First-principles data

compound; space group; system; method; surface energy [J/m²]
Ba3ZnAl4; Pmmn; (010) surface; DFT-r2SCAN; 0.52